Relaxed structures from a DFT study of a free-standing (100) film of 6 cation layers cut from β (C2/m) Ga2O3; indexed on a 12.2 × 3.0 × 5.8 Å cell, 2×1 cell, bare, doped with 1 Mg for Ga and 1 interstitial H per 35 Å² cell

They can include metastable forms, forms that only their symmetry keeps from distorting, and reference structures, such as a clean host or a free molecule. Many lattices were held, and may come from another functional. Learned potentials proposed many of the starting structures, and made any amorphous part.

A film (23 Ga, 1 H, 1 Mg and 36 O atoms), relaxed in r2SCAN+rVV10:
61
Lattice="6.0842 0 0 0 5.8131 0 0 0 31" pbc="T T F"
O 1.524 1.633 6.976
O 4.566 1.633 6.976
O 1.524 4.143 6.993
O 4.566 4.143 6.993
Ga 0.003 2.886 7.246
Ga 3.045 2.886 7.246
Ga 1.524 5.799 7.857
Ga 4.566 5.799 7.857
O 0.003 5.81 8.922
O 3.045 5.809 8.922
O 0.002 2.866 9.141
O 3.044 2.866 9.141
Ga 1.523 2.901 10.164
Ga 4.565 2.901 10.164
Ga 0.002 5.721 10.873
Ga 3.044 5.721 10.873
O 1.523 4.518 11.013
O 4.565 4.518 11.013
O 1.522 1.279 11.067
O 4.564 1.279 11.067
O 0 0.121 12.898
O 3.043 0.121 12.899
O 0 2.72 12.958
O 3.042 2.719 12.96
Ga 1.521 1.497 13.072
Ga 4.563 1.497 13.071
Ga -0.001 4.328 13.848
Ga 3.042 4.328 13.849
O 1.52 4.361 14.889
O 4.563 4.362 14.89
O 1.519 1.386 14.999
O 4.563 1.385 14.999
Ga 3.042 1.422 16.036
Ga 6.083 1.42 16.039
Ga 1.519 4.249 16.819
Ga 4.56 4.25 16.819
O 3.039 3.029 16.923
O 6.082 3.027 16.93
O 0 5.628 16.992
O 3.039 5.631 16.991
O 1.522 4.467 18.819
O 4.559 4.465 18.824
O 1.513 1.227 18.918
O 4.56 1.228 18.881
Ga 3.038 0.029 19.01
Ga 6.075 0.021 19.015
Ga 4.61 2.843 19.74
Ga 1.512 2.861 19.755
O 0.017 2.889 20.794
O 3.063 2.877 20.757
O 3.007 5.724 20.965
O 6.043 5.709 20.972
Ga 1.48 0.134 21.969
Ga 4.516 5.609 22.06
Ga 3.231 2.617 22.612
Mg 6.064 2.839 22.763
O 4.611 1.397 22.967
O 1.639 1.696 22.956
O 4.398 4.031 23.018
O 1.331 4.442 23.128
H 1.577 4.695 24.024

A film (23 Ga, 1 H, 1 Mg and 36 O atoms), relaxed in r2SCAN+rVV10:
61
Lattice="6.0842 0 0 0 5.8131 0 0 0 30.1" pbc="T T F"
O 1.546 1.606 7.01
O 4.588 1.606 7.008
O 1.546 4.116 7.028
O 4.588 4.116 7.026
Ga 0.025 2.859 7.279
Ga 3.068 2.859 7.279
Ga 1.546 5.772 7.891
Ga 4.588 5.772 7.89
O 0.024 5.782 8.956
O 3.067 5.782 8.956
O 0.023 2.836 9.173
O 3.068 2.835 9.173
Ga 1.545 2.869 10.192
Ga 4.587 2.867 10.198
Ga 0.024 5.681 10.907
Ga 3.066 5.684 10.907
O 1.546 4.485 11.041
O 4.586 4.485 11.043
O 1.544 1.246 11.096
O 4.588 1.246 11.103
O 0.029 0.085 12.934
O 3.061 0.087 12.936
O 0.024 2.699 12.994
O 3.064 2.69 12.995
Ga 1.54 1.469 13.088
Ga 4.59 1.467 13.1
Ga 0.034 4.3 13.909
Ga 3.067 4.296 13.896
O 4.587 4.336 14.933
O 1.524 1.369 15.015
O 4.587 1.359 15.021
O 1.556 4.323 14.961
Ga 3.044 1.387 16.02
Ga 0.02 1.394 16.074
Ga 1.54 4.227 16.911
Ga 4.598 4.292 16.876
O 0.004 3.002 16.987
O 3.12 2.976 16.974
O 0.007 5.615 17.025
O 3.073 5.635 17.052
H 4.182 1.857 18.129
O 1.57 4.407 18.889
O 4.51 4.536 18.927
O 1.6 1.249 18.967
O 4.489 1.447 18.963
Mg 0.031 0.027 19.115
Ga 2.977 5.778 19.16
Ga 1.56 2.82 19.846
Ga 4.572 3.05 20.007
O 0.046 2.91 20.907
O 3.033 2.937 20.951
O 6.072 0.001 21.136
O 3.055 5.804 21.111
Ga 4.576 0.012 22.205
Ga 1.509 5.811 22.175
Ga 0.018 2.911 22.82
Ga 3.039 2.914 22.847
O 1.53 1.65 23.07
O 4.566 1.664 23.076
O 1.527 4.173 23.092
O 4.57 4.162 23.066

A film (23 Ga, 1 H, 1 Mg and 36 O atoms), relaxed in r2SCAN+rVV10:
61
Lattice="6.0842 0 0 0 5.8131 0 0 0 30.1" pbc="T T F"
O 1.529 1.597 7.012
O 4.57 1.597 7.013
O 1.528 4.107 7.03
O 4.571 4.107 7.03
Ga 0.007 2.85 7.281
Ga 3.049 2.85 7.281
Ga 1.529 5.763 7.894
Ga 4.57 5.763 7.895
O 0.008 5.772 8.959
O 3.05 5.771 8.961
O 0.007 2.824 9.175
O 3.049 2.827 9.176
Ga 1.527 2.859 10.198
Ga 4.57 2.858 10.197
Ga 0.008 5.675 10.911
Ga 3.051 5.666 10.913
O 1.526 4.476 11.045
O 4.576 4.475 11.044
O 1.532 1.236 11.103
O 4.572 1.236 11.101
O 0.009 0.082 12.948
O 3.056 0.073 12.939
O 0.012 2.682 12.993
O 3.055 2.705 12.988
Ga 1.545 1.467 13.09
Ga 4.563 1.466 13.089
Ga 0.012 4.283 13.898
Ga 3.059 4.294 13.935
O 1.564 1.377 15.01
O 4.542 1.385 15.013
O 1.521 4.315 14.959
O 4.593 4.307 14.971
Ga 0.01 1.27 15.943
Ga 3.052 1.468 16.117
Ga 4.52 4.347 16.941
Ga 1.583 4.356 16.922
O 0.047 2.882 16.971
O 3.053 3.079 16.971
O 0.005 5.563 16.971
O 3.047 5.676 17.017
H 0.198 2.459 17.851
O 4.639 1.328 18.932
O 1.396 1.376 18.907
O 1.45 4.486 18.881
O 4.637 4.467 18.881
Mg 3.027 0.109 19.15
Ga 6.072 0.07 19.213
Ga 1.512 2.915 19.908
Ga 4.575 2.885 19.883
O 3.047 2.957 20.892
O 6.079 2.977 20.933
O 6.081 0.015 21.139
O 3.032 0.031 21.151
Ga 1.531 0.03 22.212
Ga 4.541 0.029 22.203
Ga 3.04 2.944 22.811
Ga 6.079 2.947 22.83
O 1.515 1.692 23.068
O 4.562 1.69 23.066
O 1.519 4.192 23.087
O 4.558 4.195 23.088

A film (23 Ga, 1 H, 1 Mg and 36 O atoms), relaxed in r2SCAN+rVV10:
61
Lattice="6.0842 0 0 0 5.8131 0 0 0 30.1" pbc="T T F"
O 1.523 1.605 7.012
O 4.564 1.605 7.012
O 1.523 4.115 7.03
O 4.565 4.115 7.03
Ga 0.002 2.858 7.281
Ga 3.044 2.858 7.281
Ga 1.523 5.771 7.895
Ga 4.564 5.771 7.895
O 0.001 5.781 8.959
O 3.043 5.779 8.961
O 0.002 2.833 9.175
O 3.044 2.836 9.176
Ga 1.522 2.868 10.197
Ga 4.565 2.868 10.197
Ga 0.002 5.685 10.911
Ga 3.044 5.675 10.913
O 1.519 4.485 11.044
O 4.569 4.485 11.044
O 1.524 1.245 11.101
O 4.564 1.245 11.101
O 0.002 0.092 12.947
O 3.044 0.083 12.938
O 0.002 2.691 12.992
O 3.044 2.715 12.987
Ga 1.535 1.477 13.089
Ga 4.554 1.477 13.089
Ga 0.002 4.293 13.897
Ga 3.044 4.304 13.933
O 1.555 1.385 15.011
O 4.534 1.386 15.011
O 1.509 4.318 14.963
O 4.58 4.318 14.964
Ga 0.003 1.269 15.942
Ga 3.045 1.468 16.116
Ga 1.577 4.352 16.929
Ga 4.512 4.352 16.93
O 0.003 2.889 16.962
O 3.044 3.08 16.969
O 0.002 5.564 16.971
O 3.044 5.676 17.016
H 0.006 2.48 17.855
O 1.423 1.346 18.92
O 4.664 1.345 18.92
O 1.45 4.47 18.879
O 4.638 4.47 18.879
Ga 0.002 0.065 19.213
Mg 3.044 0.105 19.151
Ga 1.513 2.894 19.896
Ga 4.575 2.894 19.895
O 0.002 2.97 20.933
O 3.044 2.95 20.893
O 0.002 0.007 21.139
O 3.044 0.022 21.15
Ga 1.539 0.018 22.207
Ga 4.549 0.018 22.207
Ga 0.001 2.935 22.83
Ga 3.044 2.931 22.812
O 1.52 1.679 23.067
O 4.567 1.679 23.067
O 1.524 4.182 23.088
O 4.563 4.182 23.088

A film (23 Ga, 1 H, 1 Mg and 36 O atoms), relaxed in r2SCAN+rVV10:
61
Lattice="6.0842 0 0 0 5.8131 0 0 0 30.1" pbc="T T F"
O 1.537 1.562 7.013
O 4.572 1.565 7.019
O 1.535 4.085 7.029
O 4.575 4.078 7.029
Ga 0.016 2.819 7.273
Ga 3.05 2.822 7.258
Ga 1.543 5.734 7.922
Ga 4.575 5.73 7.908
O 0.012 5.747 8.969
O 3.066 5.736 8.998
O 0.014 2.8 9.163
O 3.035 2.815 9.153
Ga 4.554 2.826 10.142
Ga 1.533 2.832 10.198
Ga 0.027 5.717 10.933
Ga 3.051 5.654 10.975
O 1.521 1.222 11.102
O 4.584 1.245 11.134
O 1.516 4.447 11.074
O 4.631 4.424 11.062
H 5.684 3.339 12.237
O 3.083 0.018 12.969
O 6.025 0.145 13.005
O 3.114 2.699 13.052
O 6.003 2.899 13.052
Ga 4.489 1.392 13.209
Mg 1.545 1.456 13.166
Ga 3.078 4.261 13.968
Ga 0.01 4.495 14.127
O 1.565 4.356 15.047
O 4.568 1.408 15.143
O 4.552 4.387 15.085
O 1.496 1.412 15.157
Ga 0.004 1.448 16.213
Ga 3.018 1.434 16.175
Ga 1.533 4.267 16.995
Ga 4.556 4.269 17.009
O 3.046 3.036 17.098
O 6.083 3.057 17.101
O 0 5.643 17.155
O 3.042 5.65 17.162
O 1.523 4.489 18.995
O 4.562 4.49 19
O 1.519 1.252 19.05
O 4.567 1.25 19.051
Ga 0.001 0.047 19.188
Ga 3.042 0.056 19.186
Ga 1.521 2.868 19.899
Ga 4.564 2.866 19.902
O 0.001 2.902 20.923
O 3.042 2.898 20.923
O 0.001 5.769 21.14
O 3.042 5.77 21.138
Ga 1.522 5.778 22.205
Ga 4.563 5.778 22.204
Ga 0 2.878 22.818
Ga 3.042 2.878 22.818
O 1.521 1.621 23.07
O 4.564 1.621 23.069
O 1.522 4.131 23.087
O 4.563 4.131 23.086

A film (23 Ga, 1 H, 1 Mg and 36 O atoms), relaxed in r2SCAN+rVV10:
61
Lattice="6.0842 0 0 0 5.8131 0 0 0 30.1" pbc="T T F"
O 1.567 1.606 7.023
O 4.609 1.606 7.023
O 1.567 4.116 7.039
O 4.609 4.116 7.039
Ga 0.046 2.859 7.291
Ga 3.089 2.859 7.291
Ga 1.567 5.772 7.905
Ga 4.609 5.772 7.904
O 0.046 5.781 8.97
O 3.088 5.781 8.969
O 0.044 2.839 9.187
O 3.087 2.838 9.187
Ga 1.566 2.871 10.21
Ga 4.608 2.869 10.211
Ga 0.044 5.688 10.921
Ga 3.087 5.689 10.92
O 1.564 1.248 11.111
O 4.607 1.248 11.115
O 1.566 4.487 11.061
O 4.607 4.486 11.062
O 0.041 0.092 12.948
O 3.085 0.093 12.948
O 0.043 2.685 13.015
O 3.083 2.683 13.014
Ga 1.562 1.462 13.112
Ga 4.606 1.464 13.124
Ga 0.022 4.298 13.903
Ga 3.097 4.297 13.898
O 1.561 4.334 14.941
O 4.6 4.324 14.937
O 1.56 1.347 15.041
O 4.607 1.369 15.08
Ga 0.051 1.427 16.098
Ga 3.075 1.414 16.087
Mg 4.598 4.22 16.907
Ga 1.557 4.259 16.853
O 2.973 2.947 17.112
O 0.129 2.968 17.103
O 0.113 5.677 17.146
O 3.01 5.669 17.146
H 1.644 1.799 18.139
O 4.608 1.234 19.04
O 1.58 1.415 19.041
O 4.607 4.476 19.004
O 1.564 4.583 19.041
Ga 3.141 5.796 19.112
Ga 6.077 5.801 19.103
Ga 4.609 2.854 19.852
Ga 1.566 3.045 20.026
O 0.015 2.91 20.94
O 3.118 2.914 20.941
O 0.06 0.015 21.094
O 3.077 0.013 21.099
Ga 1.567 0.021 22.183
Ga 4.611 0.011 22.153
Ga 0.035 2.917 22.833
Ga 3.1 2.918 22.832
O 1.567 4.174 23.05
O 1.567 1.666 23.073
O 4.61 1.651 23.073
O 4.611 4.187 23.077
